Crystal, Symmetry, Case, Method, Remark, Result
amorphous InGaO_x (In/Ga = 1/5), -, "O atom (bonded to 1 In and 2 Ga; 3.16 Å from the defect) at an O vacancy (charge 0; the missing O was bonded to 2 In and 2 Ga; nearest metals In at 2.0 Å, In at 2.0 Å, Ga at 2.1 Å, Ga at 2.5 Å and Ga at 3.1 Å)", r²SCAN, not checked against measurements; a learned potential made the glass; with the core hole its sign may differ, "O 1s binding energy shift without final-state effects, relative to the O average in the defect-free film -0.10 eV; defect-induced initial-state shift in the O 1s binding energy of the same atom 0.20 eV"
"TiO2:B (rutile, 2 B_Ti + 1 V_O in 12 f.u.)", -, "most stable configuration found, cell and ions fully relaxed, P1 symmetry, ideal rutile axes (a ≤ b)", PBEsol on r2SCAN+rVV10 geometries, this method missed its lab check; the rutile cell is partly reconstructed; the rutile cell can't hold a distortion that may lower it, high-frequency dielectric constant along a 6.15; bb component of the electronic dielectric tensor 6.16; electronic (ion-clamped) permittivity along c 6.78
C2H6* → 2 CH3* on N/Ti-terminated TiN(100), -, -, rev-vdW-DF2, -, carbon–carbon distance in the transition structure (bond being broken) 2.15 angstrom; modulus of the imaginary harmonic frequency of the transition structure on a rigid slab 541 cm^-1; total net Bader charge of the adsorbed species in the TS geometry -0.47 e; ZPVE correction to the forward barrier height -0.14 eV
electron-impact ion-pair formation from gas-phase Mo(CO)(N2) producing Mo(N2)⁻ and CO⁺, -, -, CCSD(T)//ωB97X-D3(BJ), not checked against measurements; a ground state's spin is unsure, thermochemical threshold at 0 K 14.29 eV
"SiMe3Cl adsorbed on chlorinated monoclinic HfO2(-111), with 2.3 terminal Cl and 6.9 bridging Cl per nm²", -, molecularly adsorbed at 0.76 per nm², RPBE-D3//r2SCAN+rVV10, not checked against measurements, "electronic adsorption energy ΔE_ads, exothermic negative -0.40 eV"
Ru, P63/mmc, "under a constant hydrostatic pressure of 8 GPa, in tension along [0001], other stresses relaxed, stress and strain counted from the hydrostatic state", RPBE, past the first instability in r2SCAN, true stress at 25% elongation 51.5 GPa
substitutional N on the O site in amorphous In-Zn-O (In:Zn = 5:1), -, at the oxygen site bound to zinc at 1.97 and 2.01 Å and to indium at 2.16 and 2.18 Å prior to defect formation, HSE06, "a learned potential made the glass; not checked against measurements, and a related check on crystals missed; a single hole may be bound too weakly; one site in one model", effective correlation energy U -0.46 eV
gas-phase dissociative ionization e⁻ + nBu → C2H5 + C2H4⁺ + 2 e⁻, -, parent molecule: butyl radical, ωB97M-V//ωB97X-D3(BJ), not checked against measurements, thermochemical threshold at 0 K 11.17 eV